DFT results

## Mg2RuCd in Imm2, on the lattice of Mg2RuIn
r²SCAN results
DOS within ~0.2 eV of EF: 0.516 states/eV per atom
mean Fermi speed: 4.780 10⁵ m/s
free-carrier plasma energy averaged over all directions: 4.523 eV
ρ0λ averaged over transport directions: 12.63 10⁻¹⁶ Ω m²